DFT results

HSE06 predicts that a single oxygen vacancy near the interface between (100)-oriented orthorhombic Hf$_{0.5}$Zr$_{0.5}$O$_2$ and the amorphous SiO$_2$ beneath it (3.3 Å from interface 2 in a-SiO$_2$, coordinated by 2 Si) (remark: one site in one model; this method missed its lab check) has a trap level E$_t$(+2/0) referenced to E$_V$ of orthorhombic Hf$_{0.5}$Zr$_{0.5}$O$_2$ of 1.49 eV, a transition level below conduction band of orthorhombic Hf0.5Zr0.5O2 (+2/0) of 4.07 eV, a (+2/0) charge transition level above the a-SiO$_2$ VBM of 2.02 eV and a trap depth below the conduction band of amorphous SiO$_2$, +2/0 transition of 5.45 eV.